Computed values

formula; space group; case; theory; result
Cu3Si3B2; P-1; -; r²SCAN; E_f 0.07 eV per atom
CrCsFeLiO₉V₂; P2₁/m, No. 11; -; r²SCAN; "density 3.74 g/cm^3; decomposition energy ΔEd (compound minus competing phases) 25 meV per atom; cohesive energy 5.39 eV per atom"
AgSiTe₂; P1̄, No. 2; -; r2SCAN+rVV10; theoretical band gap Eg 0.86 eV
Cr5B3; I4/mcm; (001) surface, another cut, no spin; r²SCAN; surface energy 3.64 J m⁻²
FeSc₂Te₄; C2/m, No. 12; -; r2SCAN+rVV10; "density 5.82 g/cm^3; cohesive energy 4.36 eV per atom; total DOS at the Fermi energy 0.01 per eV per atom"
O₆SnSr₂W; P6₃/mcm, No. 193; -; r²SCAN; theoretical smallest valence-to-conduction band separation at the same k-point 2.26 eV
FSiSn; C2/m, No. 12; -; r2SCAN+rVV10; volume 21.1 Å³ per atom
PtThO; P4/nmm; -; r²SCAN; E_f -2.57 eV per atom